Relaxed structures from a DFT study of interstitial Co in SiC (P63mc); 4H polytype

They can include metastable forms, forms that only their symmetry keeps from distorting, and reference structures, such as a clean host or a free molecule. Many lattices were held, and may come from another functional.

A supercell with the defect (36 C, 1 Co and 36 Si atoms, charge +1, net moment 2 μB), relaxed in r2SCAN:
73
Lattice="9.228 0 0 4.614 7.9917 0 0 0 10.0714" pbc="T T T"
Si 9.227 5.327 0.003
Si 12.299 5.327 0.003
Si 10.763 7.987 0.003
C 4.668 2.695 1.847
C 7.636 2.695 1.847
C 6.152 5.264 1.847
C 6.152 0 1.893
C 10.766 2.672 1.895
C 3.076 5.327 1.893
C 9.228 5.327 1.893
C 7.698 7.986 1.895
C 13.834 7.986 1.895
Si 6.155 1.772 2.521
Si 3.204 1.85 2.457
Si 9.105 1.85 2.457
Si 4.611 4.445 2.521
Si 7.698 4.445 2.521
Si 10.769 4.45 2.53
Si 6.154 6.96 2.457
Si 9.238 7.101 2.53
Si 12.299 7.101 2.53
Co 1.538 0.888 3.357
C 3.111 1.798 4.432
C 6.158 1.784 4.41
C 9.205 1.798 4.432
C 4.622 4.445 4.41
C 7.694 4.445 4.41
C 10.772 4.455 4.419
C 6.158 7.076 4.432
C 9.243 7.105 4.419
C 12.302 7.105 4.419
Si 6.155 0.005 5.045
Si 4.628 2.673 5.047
Si 7.682 2.674 5.047
Si 3.081 5.33 5.045
Si 6.155 5.319 5.047
Si 9.229 5.33 5.045
Si 10.769 2.712 5.078
Si 7.731 7.973 5.078
Si 13.806 7.973 5.078
C 6.153 0 6.928
C 1.539 2.665 6.943
C 4.615 2.663 6.926
C 7.691 2.664 6.926
C 3.077 5.327 6.928
C 6.152 5.328 6.926
C 9.228 5.327 6.928
C 4.613 7.991 6.943
C 7.692 7.991 6.943
Si 6.15 3.549 7.54
Si 1.536 0.886 7.563
Si 4.617 0.887 7.561
Si 7.683 0.887 7.561
Si 3.077 3.553 7.561
Si 9.223 3.553 7.561
Si 4.61 6.209 7.561
Si 7.689 6.208 7.561
Si 10.764 6.213 7.559
C 6.146 3.547 9.417
C 1.532 0.883 9.454
C 4.609 0.883 9.452
C 7.682 0.883 9.452
C 3.07 3.548 9.452
C 9.221 3.548 9.452
C 4.607 6.209 9.452
C 7.684 6.209 9.452
C 10.76 6.21 9.453
Si 4.622 2.668 10.035
Si 7.675 2.668 10.035
Si 6.149 5.313 10.035
Si 10.763 2.66 10.067
Si 7.685 7.99 10.067
Si 13.84 7.99 10.067

A supercell with the defect (128 C, 1 Co and 128 Si atoms, charge +1, net moment 2 μB), relaxed in r2SCAN:
257
Lattice="12.304 0 0 6.152 10.6556 0 0 0 20.1428" pbc="T T T"
C 4.68 2.702 1.848
C 10.7 2.703 1.849
C 7.691 7.914 1.849
C 6.154 0.001 1.888
C 9.226 0.001 1.888
C 7.69 2.668 1.879
C 13.842 2.675 1.892
C 3.078 5.329 1.888
C 6.155 5.325 1.879
C 9.224 5.325 1.879
C 12.302 5.329 1.888
C 4.614 7.99 1.888
C 10.766 7.989 1.888
C 13.842 7.992 1.888
C 9.237 10.65 1.892
C 18.448 10.651 1.893
Si 6.177 1.775 2.518
Si 9.204 1.776 2.518
Si 3.209 1.853 2.456
Si 12.172 1.855 2.457
Si 7.69 4.44 2.518
Si 4.626 4.463 2.518
Si 10.755 4.464 2.518
Si 13.843 4.455 2.526
Si 6.139 7.083 2.518
Si 9.243 7.083 2.518
Si 12.307 7.106 2.52
Si 15.379 7.106 2.52
Si 7.692 9.614 2.458
Si 10.779 9.762 2.526
Si 13.843 9.766 2.52
Si 16.908 9.762 2.526
Co 1.538 0.888 3.346
C 3.107 1.795 4.432
C 6.157 1.779 4.41
C 9.227 1.779 4.41
C 12.275 1.796 4.433
C 4.618 4.443 4.41
C 7.692 4.441 4.411
C 10.765 4.444 4.411
C 13.844 4.455 4.416
C 6.154 7.102 4.41
C 9.23 7.102 4.411
C 12.307 7.106 4.413
C 15.381 7.106 4.413
C 7.693 9.733 4.433
C 10.78 9.762 4.417
C 13.844 9.769 4.413
C 16.909 9.763 4.417
Si 6.161 0.002 5.043
Si 9.221 0.002 5.043
Si 4.632 2.674 5.049
Si 7.691 2.668 5.042
Si 10.749 2.675 5.05
Si 3.082 5.335 5.043
Si 6.155 5.327 5.042
Si 9.226 5.327 5.043
Si 12.3 5.335 5.043
Si 4.612 7.985 5.043
Si 7.691 7.971 5.05
Si 10.77 7.985 5.043
Si 13.843 7.993 5.042
Si 13.842 2.712 5.078
Si 9.269 10.632 5.078
Si 18.417 10.633 5.079
C 6.153 0.001 6.926
C 9.227 0.001 6.926
C 4.617 2.666 6.93
C 7.69 2.664 6.926
C 10.762 2.666 6.93
C 13.842 2.667 6.942
C 3.077 5.328 6.926
C 6.152 5.327 6.926
C 9.227 5.327 6.926
C 12.303 5.328 6.926
C 4.615 7.99 6.926
C 7.69 7.987 6.93
C 10.766 7.99 6.927
C 13.842 7.992 6.926
C 9.23 10.654 6.942
C 18.454 10.654 6.942
Si 1.537 0.887 7.568
Si 4.62 0.89 7.567
Si 7.689 0.888 7.562
Si 10.758 0.89 7.567
Si 3.081 3.556 7.567
Si 6.154 3.553 7.563
Si 9.224 3.553 7.564
Si 12.297 3.556 7.567
Si 4.614 6.215 7.562
Si 7.689 6.211 7.564
Si 10.764 6.214 7.562
Si 13.841 6.216 7.56
Si 6.15 8.872 7.567
Si 9.228 8.871 7.567
Si 12.304 8.879 7.56
Si 15.379 8.879 7.56
C 1.536 0.886 9.453
C 4.613 0.887 9.454
C 7.688 0.886 9.451
C 10.763 0.887 9.454
C 3.075 3.551 9.454
C 6.15 3.55 9.452
C 9.225 3.55 9.453
C 12.301 3.551 9.454
C 4.612 6.214 9.451
C 7.688 6.213 9.453
C 10.764 6.214 9.451
C 13.84 6.214 9.45
C 6.15 8.876 9.454
C 9.226 8.876 9.454
C 12.302 8.878 9.45
C 15.378 8.878 9.45
Si 1.537 2.664 10.078
Si 4.614 2.664 10.078
Si 7.689 2.663 10.077
Si 10.764 2.664 10.078
Si 6.151 5.327 10.077
Si 9.227 5.327 10.077
Si 12.303 5.328 10.077
Si 15.379 5.328 10.077
Si 7.689 7.989 10.078
Si 10.766 7.99 10.077
Si 13.841 7.991 10.075
Si 16.916 7.99 10.077
Si 6.15 10.654 10.078
Si 9.228 10.654 10.078
Si 12.304 10.654 10.077
Si 15.378 10.654 10.077
C 0 0 11.962
C 3.076 0 11.962
C 6.152 -0.001 11.962
C 9.227 -0.001 11.962
C 1.538 2.664 11.962
C 4.614 2.664 11.962
C 7.69 2.663 11.961
C 10.766 2.664 11.962
C 3.075 5.328 11.962
C 6.151 5.328 11.961
C 9.228 5.328 11.962
C 12.304 5.328 11.962
C 4.613 7.991 11.962
C 7.69 7.991 11.962
C 10.766 7.991 11.962
C 13.842 7.991 11.961
Si 3.077 1.776 12.591
Si 6.152 1.776 12.591
Si 9.229 1.776 12.591
Si 12.305 1.776 12.591
Si 4.614 4.441 12.591
Si 7.691 4.44 12.59
Si 10.767 4.441 12.591
Si 13.843 4.441 12.592
Si 6.152 7.105 12.591
Si 9.229 7.105 12.591
Si 12.305 7.105 12.592
Si 15.38 7.105 12.592
Si 7.691 9.768 12.591
Si 10.767 9.768 12.592
Si 13.843 9.768 12.592
Si 16.918 9.768 12.592
C 3.078 1.777 14.484
C 6.153 1.777 14.483
C 9.231 1.777 14.483
C 12.306 1.777 14.484
C 4.615 4.441 14.483
C 7.692 4.442 14.482
C 10.769 4.441 14.483
C 13.844 4.442 14.485
C 6.154 7.106 14.483
C 9.23 7.106 14.483
C 12.306 7.106 14.485
C 15.382 7.106 14.485
C 7.692 9.77 14.484
C 10.768 9.769 14.485
C 13.844 9.769 14.485
C 16.92 9.769 14.485
Si 0.001 0.001 15.105
Si 3.077 0.001 15.105
Si 6.153 0.001 15.105
Si 9.229 0.001 15.105
Si 1.539 2.665 15.104
Si 4.615 2.665 15.103
Si 7.691 2.664 15.1
Si 10.767 2.665 15.103
Si 3.077 5.329 15.105
Si 6.152 5.329 15.1
Si 9.23 5.329 15.1
Si 12.305 5.329 15.105
Si 4.615 7.993 15.105
Si 7.691 7.993 15.103
Si 10.767 7.993 15.105
Si 13.843 7.993 15.106
C 0 0 16.995
C 3.076 0 16.995
C 6.153 0 16.994
C 9.228 0 16.994
C 1.538 2.664 16.995
C 4.614 2.664 16.993
C 7.69 2.662 16.987
C 10.766 2.664 16.993
C 3.076 5.329 16.994
C 6.151 5.329 16.987
C 9.23 5.329 16.987
C 12.305 5.329 16.994
C 4.614 7.992 16.994
C 7.69 7.992 16.993
C 10.767 7.992 16.994
C 13.842 7.992 16.996
Si 1.537 0.887 17.619
Si 4.614 0.886 17.618
Si 7.689 0.887 17.62
Si 10.765 0.886 17.619
Si 3.075 3.553 17.618
Si 6.155 3.553 17.609
Si 9.224 3.553 17.609
Si 12.304 3.553 17.618
Si 4.613 6.215 17.62
Si 7.689 6.211 17.609
Si 10.766 6.215 17.619
Si 13.841 6.216 17.623
Si 6.15 8.879 17.619
Si 9.229 8.879 17.618
Si 12.304 8.879 17.623
Si 15.379 8.879 17.623
C 1.536 0.886 19.52
C 4.613 0.887 19.518
C 7.688 0.887 19.517
C 10.763 0.887 19.518
C 3.075 3.551 19.518
C 6.158 3.555 19.501
C 9.218 3.555 19.501
C 12.301 3.551 19.518
C 4.612 6.214 19.517
C 7.688 6.205 19.501
C 10.764 6.214 19.517
C 13.84 6.214 19.52
C 6.15 8.877 19.518
C 9.226 8.877 19.518
C 12.302 8.878 19.52
C 15.378 8.878 19.52
Si 0 0 20.132
Si 3.074 0 20.132
Si 1.537 2.662 20.131
Si 4.629 2.672 20.104
Si 7.689 2.664 20.129
Si 10.749 2.673 20.105
Si 6.152 5.327 20.129
Si 9.226 5.327 20.129
Si 12.303 5.329 20.139
Si 15.379 5.329 20.139
Si 7.689 7.972 20.105
Si 10.767 7.99 20.139
Si 13.841 7.991 20.14
Si 16.915 7.99 20.139
Si 12.305 10.654 20.139
Si 15.378 10.654 20.139

A supercell with the defect (36 C, 1 Co and 36 Si atoms, charge +1, net moment 2 μB), relaxed in HSE06 with r2SCAN's correction to the forces for the k-mesh:
73
Lattice="9.2062 0 0 4.6031 7.9728 0 0 0 10.0483" pbc="T T T"
Si 9.205 5.314 0.003
Si 12.27 5.314 0.003
Si 10.737 7.968 0.003
C 4.66 2.69 1.842
C 7.615 2.69 1.842
C 6.137 5.249 1.842
C 6.137 -0.001 1.889
C 10.74 2.664 1.893
C 3.069 5.314 1.889
C 9.206 5.314 1.889
C 7.678 7.968 1.893
C 13.803 7.969 1.894
Si 3.2 1.848 2.452
Si 6.14 1.767 2.516
Si 9.079 1.849 2.451
Si 4.6 4.434 2.516
Si 7.68 4.434 2.516
Si 10.743 4.439 2.524
Si 6.14 6.939 2.451
Si 9.215 7.085 2.524
Si 12.271 7.085 2.524
Co 1.533 0.886 3.336
C 3.104 1.795 4.42
C 6.144 1.78 4.401
C 9.183 1.795 4.42
C 4.611 4.434 4.401
C 7.676 4.434 4.4
C 10.747 4.445 4.409
C 6.144 7.059 4.42
C 9.221 7.088 4.409
C 12.273 7.088 4.409
Si 6.14 0.005 5.033
Si 4.617 2.667 5.036
Si 7.664 2.667 5.036
Si 3.073 5.318 5.033
Si 6.14 5.306 5.036
Si 9.207 5.317 5.033
Si 10.743 2.705 5.066
Si 7.713 7.954 5.066
Si 13.774 7.954 5.066
C -0.001 -0.001 6.927
C 6.138 0.001 6.913
C 1.535 2.659 6.927
C 4.604 2.657 6.911
C 7.673 2.658 6.911
C 3.07 5.315 6.913
C 6.138 5.315 6.911
C 9.206 5.315 6.913
C 7.674 7.972 6.927
Si 1.532 0.884 7.547
Si 4.606 0.884 7.544
Si 7.665 0.884 7.544
Si 3.07 3.545 7.544
Si 6.135 3.541 7.523
Si 9.201 3.545 7.544
Si 4.599 6.194 7.544
Si 7.671 6.194 7.544
Si 10.739 6.199 7.542
C 1.528 0.881 9.434
C 4.598 0.88 9.431
C 7.664 0.88 9.431
C 3.063 3.539 9.431
C 6.131 3.538 9.394
C 9.2 3.539 9.431
C 4.596 6.195 9.431
C 7.666 6.195 9.431
C 10.734 6.196 9.431
Si 4.611 2.662 10.011
Si 7.657 2.662 10.011
Si 10.737 2.654 10.045
Si 6.134 5.3 10.011
Si 7.667 7.971 10.046
Si 13.807 7.971 10.046

A supercell with the defect (36 C, 1 Co and 36 Si atoms, charge +1, net moment 2 μB), relaxed in PBEsol with r2SCAN's correction to the forces for the k-mesh:
73
Lattice="9.2371 0 0 4.6185 7.9995 0 0 0 10.0796" pbc="T T T"
Si 1.536 2.661 -0.001
Si 9.236 5.332 0.003
Si 12.31 5.332 0.003
Si 10.773 7.995 0.003
C 4.676 2.699 1.845
C 7.641 2.699 1.845
C 6.158 5.267 1.846
C 6.158 -0.001 1.895
C 1.54 2.669 1.905
C 3.079 5.332 1.895
C 9.237 5.332 1.895
C 7.701 7.998 1.905
C 13.852 7.997 1.904
Si 6.161 1.773 2.523
Si 3.208 1.852 2.459
Si 9.114 1.851 2.46
Si 4.615 4.449 2.523
Si 7.706 4.449 2.523
Si 10.779 4.453 2.534
Si 6.16 6.968 2.46
Si 9.246 7.109 2.534
Si 12.312 7.108 2.534
Co 1.542 0.89 3.384
C 3.113 1.799 4.429
C 6.165 1.785 4.413
C 9.217 1.798 4.429
C 4.626 4.45 4.413
C 7.702 4.449 4.413
C 10.783 4.461 4.423
C 6.163 7.088 4.429
C 9.252 7.112 4.423
C 12.313 7.111 4.423
Si 6.161 0.006 5.05
Si 4.632 2.676 5.049
Si 7.691 2.676 5.049
Si 3.084 5.335 5.05
Si 6.161 5.326 5.049
Si 9.238 5.335 5.05
Si 10.78 2.713 5.079
Si 7.738 7.982 5.079
Si 13.821 7.981 5.079
C 0 -0.001 6.948
C 3.08 -0.001 6.947
C 6.159 0 6.935
C 1.54 2.666 6.947
C 4.618 2.665 6.93
C 7.7 2.665 6.93
C 3.08 5.332 6.935
C 6.158 5.335 6.93
C 9.237 5.332 6.935
Si 6.156 3.553 7.542
Si 1.537 0.886 7.569
Si 4.621 0.887 7.567
Si 7.691 0.887 7.567
Si 3.08 3.556 7.567
Si 9.233 3.556 7.567
Si 4.615 6.215 7.567
Si 7.697 6.215 7.567
Si 10.774 6.219 7.566
C 6.152 3.55 9.42
C 1.532 0.883 9.463
C 4.612 0.883 9.461
C 7.69 0.883 9.461
C 3.072 3.551 9.461
C 9.231 3.551 9.461
C 4.611 6.216 9.461
C 7.692 6.216 9.461
C 10.77 6.216 9.46
Si 4.626 2.671 10.041
Si 7.682 2.671 10.041
Si 6.154 5.318 10.041
Si 7.691 7.999 10.079
Si 13.854 7.998 10.078
